Calculated properties

With r²SCAN on rescaled PBEsol geometries, we obtain for decohesion at a (0001) layer of tin atoms substituting for cobalt in cobalt [P6_3/mmc] (Sn areal density 4.78 nm⁻², i.e. 1 per 4 in-plane primitive cells, uncharged cell, interlayer spacing 1.98 Å at the cut) (remark: the same calculation in PBEsol missed its lab check) a change in the relaxed work of separation per Sn atom (its segregation energy from the crystal to the new surface, negative if it embrittles) of -2.36 eV and a relative change in the relaxed work of separation (from the pure crystal's) of -40.9 %.

Calculations on a freestanding 0.67 nm (010) film of nickel monosilicide [Pnma] (4-monolayer film, J ∥ [100], 300 K) with RPBE on rescaled r²SCAN geometries (remark: not checked against measurements) yield a ballistic conductance per width (Fermi level shifted by -0.2 eV) of 5.03 G₀/nm, a ballistic conductance per width (Fermi level shifted by -0.1 eV) of 5.83 G₀/nm, a ballistic conductance per width (Fermi level shifted by +0.1 eV) of 5.12 G₀/nm and a ballistic conductance per width (Fermi level shifted by +0.2 eV) of 4.67 G₀/nm.

Calculations on the reaction Hf(MeCp)2Me(OMe) → C14H19HfO* + H* (by C-H scission; Hf(MeCp)2Me(OMe) = methoxo(methyl)bis(methylcyclopentadienyl)hafnium) at a full inhibitor layer of acetic acid (bound by AcOH → C2H3O2* + ½ H2; 7.6 per nm²), less one molecule per cell, on pristine Ru(0001) (1.57 nm² supercell) with r²SCAN+rVV10 (remark: not checked against measurements) yield a transition-state energy (relative to the separated reactants) of 1.32 eV, an activation barrier (from the adsorbed state) of 1.94 eV and a shift of the transition-state energy by the inhibitor (inhibited less uninhibited surface, each at its best site) of 3.64 eV.

With PBEsol ΔSCF on r²SCAN+rVV10 geometries, we obtain for a C atom (in CO; bonded to O, and to 4 W of the surface) of the adsorbed product of the step CoCp(CO)2 → Co(C5H5)(CO)* + CO* on bare W(110) (coverage 0.88 per nm²) (remark: its lab check passed, but had no case like this; the product may have lower forms) a core-level C 1s binding energy (from the Fermi level, calibrated to one measured line) of 284.98 eV.

Calculations on the gas-phase reaction BMe2(NH2) → BMe(NH2) + Me with ωB97M-V//PBE0-D3(BJ) (remark: not checked against measurements) yield a bond dissociation enthalpy at 298 K of 441.6 kJ/mol, a Gibbs energy of reaction at 298 K and 1 bar of 392 kJ/mol, a Gibbs energy of reaction at 500 K and 1 bar of 357 kJ/mol and a Gibbs energy of reaction at 700 K and 1 bar of 323 kJ/mol.

Calculations on a free-standing (011) film of 8 cation layers cut from polar orthorhombic (Pca21) HfO2 (polar axis c, with 2 × (F⁻ added on the positive face and O replaced by F on the negative face) per 37 Å² cell) with LDA on r²SCAN+rVV10 geometries (remark: not checked against measurements; includes the effect of the field from its faces' net charge; it may have no barrier to the lower form; only metastable) yield an excess energy per surface area (mean of both faces, relative to the crystal and free HF and H2O at 0 K) of 0.814 J/m² and an energy relative to the bulk monoclinic (P21/c) phase and free HF and H2O at 0 K of 284.5 meV per cation.

With optB88-vdW//rev-vdW-DF2, we obtain for SiH adsorbed on Ni(111) (remark: the same calculation in rev-vdW-DF2 missed its lab check) a formation energy (against SiH4(g) and H2(g)) of -1.12 eV.

With PBEsol, we obtain for wurtzite AlN alloyed with Ga at 8.33% of the cation sites (zero stress, single Al44Ga4N48 SQS, monodomain state) (remark: not checked against measurements) a piezoelectric constant e33 of 1.49 C/m², a piezoelectric constant e31 of -0.62 C/m², a piezoelectric constant e15 of -0.35 C/m² and a piezoelectric constant e31,f of a clamped film of -1.05 C/m².

With rev-vdW-DF2, we obtain for N2 adsorbed on the Si-terminated (112) surface of tetragonal MoSi2 precovered with Si at 16.9 nm⁻² (surface cell area 1.24 nm²) (remark: this method missed its lab check on clean surfaces; the surface itself rearranges; the layer rearranges into a lower form than its reference; the layer has a lower arrangement that the search missed) an adsorption energy (negative if bound) of -0.14 eV and a change in adsorption energy from the clean surface (positive if weaker) of -0.02 eV.

With rev-vdW-DF2//r²SCAN+rVV10, we obtain for the etch step *TiCl + *Cl → TiCl2(g) (the Ti is an adatom, and takes Cl from the terrace) on Ti(0001) + 5.1 Cl nm⁻² (terrace) (1.19 nm² surface cell) (remark: not checked against measurements; its electronic state is in doubt; r2SCAN+rVV10's magnetism here may be an artefact) a reaction energy (to the adsorbed products, before desorption) of -0.13 eV and a reaction energy (to the adsorbed product in its lowest form found) of -0.16 eV.

With r2SCAN, we obtain for a Rh self-interstitial in rhodium aluminide [Pm-3m] (remark: not checked against measurements) an effective formation energy (stoichiometric crystal at 300 °C) of 7.44 eV.

Calculations on an In atom (bonded to 6 O; 3.66 Å from the defect) at an O vacancy holding two H (charge +2; as one H on metal and a hydroxyl; the missing O was bonded to 2 In and 2 Ga; nearest metals Ga at 2.0 Å, In at 2.2 Å, Ga at 2.2 Å, In at 2.7 Å and Ga at 3.4 Å) in amorphous In-Ga oxide (In:Ga = 3:1) with r2SCAN (remark: not checked against measurements; a learned potential made the glass; without the cell's charged background, about 0.2 eV higher per unit of positive charge; with the core hole its sign may differ) yield an initial-state In 1s binding-energy shift (relative to its element's mean in the defect-free film) of -0.30 eV and an initial-state In 1s binding-energy shift (relative to the same atom without the defect) of 0.04 eV.

With optB88-vdW//rev-vdW-DF2, we obtain for MoCl5* dissociation into MoCl4* and Cl* on Si-terminated Mo3Si(110) with 5.2 preadsorbed I atoms per nm² (surface cell area 1.35 nm²) (remark: the same calculation in rev-vdW-DF2 missed its lab check on clean surfaces' barriers; any barrier to entering the layer is left out) an energy of the transition state relative to the gas-phase reactant of -1.48 eV.

Calculations on an O atom (neighbours Ga at 1.95 Å (which has 5 O), Zn at 2.01 Å (5 O), Zn at 2.06 Å (3 O), Zn at 2.07 Å (4 O), In at 2.42 Å (6 O); 2.46 Å from the defect) at an O vacancy holding two H (charge +1; as two H on metals; the missing O was bonded to 1 Ga and 3 Zn; nearest metals Zn at 1.8 Å, Zn at 1.9 Å, Zn at 2.6 Å, Ga at 3.1 Å and In at 3.4 Å) in InGaZnO4 in the amorphous state with r2SCAN (remark: a learned potential made the glass; the structure isn't a minimum in HSE06; this form is never the stable one in HSE06) yield a net s spin on the atom (in its PAW sphere) of 0.004 electrons and a net p spin on the atom (in its PAW sphere) of 0.107 electrons.

Calculations on the band of the antisymmetric N-H stretch of NH2 bonded to Al and Hf (one mode per cell) at the reacting site after the step N-H* + HfCl4 → N-HfCl3* + HCl on AlN(10-10), with one NH2 on each top Al and one H on each top N (0.9 nm² cell) with r²SCAN+rVV10 (remark: noisy force constants; the product may have lower forms) yield a Cartesian force constant between the bond's two atoms (along the bond) of 39.0 eV/Å².

Calculations on an O vacancy holding one H (charge 0; as H on metal; the missing O was bonded to 1 Ga and 3 Zn; nearest metals Zn at 1.8 Å, Ga at 1.8 Å, Zn at 2.9 Å, Zn at 3.4 Å and Zn at 3.4 Å) in amorphous InGaZnO_x (In/Ga/Zn molar ratio 1/1/2) with LAK on r²SCAN geometries (remark: not checked against measurements; a learned potential made the glass; this form is never the stable one in HSE06) yield a standard deviation of the whole ESR pattern from In, Ga and H hyperfine splittings of 37.4 mT, a standard deviation of the whole ESR pattern from In, Ga and H hyperfine splittings (without the nucleus that adds most) of 6.2 mT and a participation ratio of the spin (as a share of a cell of about 160 atoms) of 0.048.

Calculations on AlMe3 adsorbed on bare GaSb(110) (coverage 0.63 per nm², intact) with HSE06-D3//r²SCAN+rVV10 (remark: the same calculation in r2SCAN+rVV10 missed its lab check; counts from the monomer, though the vapour can be largely dimers) yield an adsorption energy (negative if bound) of -1.26 eV.

With optB88-vdW//r²SCAN+rVV10, we obtain for the reaction Mo(NMe2)4 → C8H23MoN4* + H* (by C-H scission; Mo(NMe2)4 = tetrakis(dimethylamido)molybdenum) at a full inhibitor layer of butanethiol (bound by BuSH → C4H9S* + ½ H2; 5.9 per nm²), less one molecule per cell, on pristine Mo(110) (1.54 nm² supercell) (remark: not checked against measurements; a higher saddle may lie on the way; an unconfirmed saddle) a transition-state energy (relative to the separated reactants) of 2.81 eV and a shift of the transition-state energy by the inhibitor (inhibited less uninhibited surface, each at its best site) of 6.22 eV.

With CCSD(T)//PBE0-D3(BJ), we obtain for the gas-phase reaction Zr(CH2SiMe3)Cl3 → ZrCl3 + CH2SiMe3 (remark: not checked against measurements) a bond dissociation enthalpy at 298 K of 309.9 kJ/mol.

With r²SCAN + a Boltzmann size-effect model, we obtain for Ru2Al3 [I4/mmm] (J ∥ [1-10] on (110), single crystal, Fuchs-Sondheimer-type diffuse surfaces with p = 0) (remark: not checked against measurements; its bulk resistivity comes from a calculation that missed its lab check) a thin-film resistivity at 295 K (5 nm thick) of 23.9 μΩ cm, a thin-film resistivity at 295 K (10 nm thick) of 16.3 μΩ cm and a thin-film resistivity at 295 K (20 nm thick) of 11.7 μΩ cm.

Calculations on the dissociation of [Cr(OH)2(H2O)4]⁺ into [Cr(OH)3(H2O)3] and H⁺ in aqueous solution with LC-ωPBE-D3(BJ)/SMD//B3LYP-D4 with no outer waters and a literature proton hydration energy (remark: the same calculation in ωB97M-V/SMD missed its lab check; the method's mean absolute error on like measurements is 4.1 log units) yield a pKa at 25 °C of 8.6.

Calculations on substitutional Si on the Cd site in cubic cadmium sulphide [F-43m] with r2SCAN yield a distance from the Si atom to its nearest neighbour, S (charge +2) of 2.17 Å and a displacement of the Si atom from the lattice site (charge +2) of 0.01 Å.

With ωB97X-D3(BJ), we obtain for the gas-phase silylation TaBr5 + SiH4 → Ta(SiH3)Br4 + HBr a Ta-Br distance (reacting bond in the first reactant) of 2.46 Å, a Ta-Br Mayer bond order (reacting bond in the first reactant) of 1.15, a Hirshfeld charge on the Ta in the first reactant of 0.48 e, a H-Si distance (reacting bond in the second reactant) of 1.48 Å and a H-Si Mayer bond order (reacting bond in the second reactant) of 0.96.

Calculations on H2S adsorbed on hydroxylated wurtzite ZnO(10-10), with 3.0 terminal OH, 3.0 bridging OH and 3.0 H2O per nm² (molecularly adsorbed at 0.75 per nm²) with rev-vdW-DF2//r²SCAN+rVV10 (remark: not checked against measurements; at best metastable, as a reacted form is lower in r2SCAN+rVV10) yield an adsorption energy (negative if bound) of -0.32 eV.

Calculations on Mo on Al's site in Al7BN8 [Cm] (an ordered alloy, on the 4b site with 4 N neighbours at a mean 1.90 Å) with G0W0@r²SCAN + r²SCAN relaxation energies (remark: less sure for a partly filled d or f shell; an unsure finite-size correction; the host's gap may be too narrow; not converged with the cell's size; not checked against measurements) yield a transition level above valence band (+3/+2) of 1.91 eV.

Calculations on an isolated neutral F–Si atom pair (lowest electronic state found, relative to the separated-atom limit) with scalar-relativistic ωB97M-V (remark: not checked against measurements) yield an interaction energy (1.4 Å apart) of -5.180 eV.

With HSE06, we obtain for substitutional Cu on the Al site in sapphire (aluminum oxide) (charge -1, spin 1/2, about C1 symmetry, nucleus: O with 3 Al at 1.81 to 1.91 Å and 1 Cu at 1.98 Å, 1.98 Å from the atom with the most spin, mean of 2 alike) a net p spin on the atom (in its PAW sphere) of 0.018 electrons.

With LAK on r²SCAN geometries, we obtain for diamond-structure Si (Fd-3m) in which Ga replaces 0.781% of the atoms (N_Ga = 3.9×10²⁰ cm⁻³) (periodic charge-neutral doping, pristine r2SCAN lattice constants, SOC not included) (remark: not checked against measurements) a Fermi level below the valence band edge (undoped host with as many holes in rigid bands) of 0.163 eV and a density of states at the Fermi level (undoped host with as many holes in rigid bands) of 3.7e+21 per eV per cm³.

Calculations on the band of the torsion of NH2 bonded to Ga (the 3rd highest in wavenumber of 4 such; 3 modes per cell) on GaN(0001) with three NH2 and one NH3 per four surface Ga atoms (one adsorbate on each) (cell area 1.0 nm²) with r²SCAN+rVV10 (remark: the slab has an unscreened polarization field) yield a share of the named motion in the band of 70 %.

Calculations on aluminum [Fm-3m] (isotropic in-plane tensile strain, (100) orientation, out-of-plane lattice spacing optimized) with RPBE yield a mean in-plane true stress (at 9.4% biaxial strain) of 5.93 GPa and a mean in-plane true stress (at 10% biaxial strain) of 5.62 GPa.

With HSE06, we obtain for a substitutional Fe impurity in cubic diamond (carbon) (N↑ − N↓ equivalent to 1 μB at q = +1 and 0 μB at q = 0) (remark: such barriers missed their lab check, and real ones can be far lower) a classical capture barrier from the configuration-coordinate curves (hole capture at charge 0) of 0.46 eV and a Marcus capture barrier (hole capture at charge 0) of 0.38 eV.

Calculations on the reaction Ru(PhEt)(Et-chd) → Ru(PhEt)* + Et-chd (Ru(PhEt)(Et-chd) = (1-ethyl-1,4-cyclohexadiene)(ethylbenzene)ruthenium) on amorphous Ta2O5 with 4.7 OH per nm² (1.27 nm² cell) with optB88-vdW//r²SCAN+rVV10 (remark: not checked against measurements; one patch of a glass that a learned potential made; the slab has a lower form) yield a reaction energy (from the separated reactants to the adsorbed products) of 0.05 eV, a reaction energy (from the separated reactants to the separated products) of 0.66 eV and a desorption energy of the gaseous product of 0.61 eV.